Simulation summary

La substituting for W (14-fold site) in W in Pm-3n (1 in 32) was studied in MGGAC, where its density of states within about 0.4 eV of the Fermi level equals 0.482 states/eV per atom.
Within rev-vdW-DF2, a neutral Al-on-Y antisite (6-fold site) in Y3Al2 in P4/mbm (30-atom cell) is found to have a density of states within about 0.4 eV of the Fermi level of 1.171 states/eV per atom.
Within DFT-r2SCAN, a neutral hafnium vacancy (VHf) (site 2 of 3) in Zr2Hf3CN4 in No. 160 (30-site supercell) is found to have a density of states within about 0.4 eV of the Fermi level of 0.229 states/eV per atom.
Within DFT-HSE06, WC-type MoC is found to have a density of states within about 0.4 eV of the Fermi level of 0.171 states/eV per atom.
Within DFT-HSE06, a neutral cobalt vacancy (VCo) in Al3Ni3PtCo in No. 99 (32-site supercell) is found to have a density of states within about 0.4 eV of the Fermi level of 0.366 states/eV per atom.
ZrHf2C3 in No. 164 was studied in SCAN, where its density of states within about 0.4 eV of the Fermi level equals 0.135 states/eV per atom.
A neutral scandium vacancy (VSc) in Al4Fe2Sc in No. 139 (28-site supercell) was studied in SCAN+rVV10, where its density of states within about 0.4 eV of the Fermi level equals 0.495 states/eV per atom, its spin polarisation near the Fermi level equals -20.14 %, its net spin moment of the cell equals 14.34 μB and its largest spin moment on one atom equals 2.197 μB.
A neutral carbon vacancy (VC) in NbZr3C2N2 in No. 187 (32-site supercell) was studied in DFT-PBEsol, where its density of states within about 0.4 eV of the Fermi level equals 0.312 states/eV per atom.
UNCl in No. 129 was studied in OFR2 (remark: doubtful), where its density of states within about 0.4 eV of the Fermi level equals 1.010 states/eV per atom and its spin polarisation near the Fermi level equals 98.67 %.
Within vdW-DF2, substitutional germanium on the chromium site (GeCr) in Cr2NiTe4 in No. 141 (substitution level 1/8) is found to have a density of states within about 0.4 eV of the Fermi level of 0.540 states/eV per atom, a spin polarisation near the Fermi level of 17.96 %, a net spin moment of the cell of 16.5 μB and a largest spin moment on one atom of 3.041 μB.
Pb substituting for Ag in La3Ag2Al7 in R-3m (1 in 8) was studied in DFT-r2SCAN, where its density of states within about 0.4 eV of the Fermi level equals 0.361 states/eV per atom.
Within HSE12s, substitutional oxygen on the carbon site (OC) in Mn3GeC in No. 140 (substitution level 1/8) (remark: doubtful: the result may owe much to the strain of another method's geometry) is found to have a density of states within about 0.4 eV of the Fermi level of 0.469 states/eV per atom, a spin polarisation near the Fermi level of -31.82 %, a net spin moment of the cell of 81.01 μB and a largest spin moment on one atom of 3.669 μB.